Crystal & Symmetry & Functional & Result \\
\hline
MgGaAlO$_4$ & P4$_1$22 & r²SCAN & calculated E$_g$ 4.89 eV \\
ScFeAl & Amm2 & r²SCAN & average atomic basin volume of scandium from Bader analysis 11.8 Å³; average atomic basin volume of iron from Bader analysis 19.8 Å³; average atomic basin volume of aluminum from Bader analysis 17.1 Å³ \\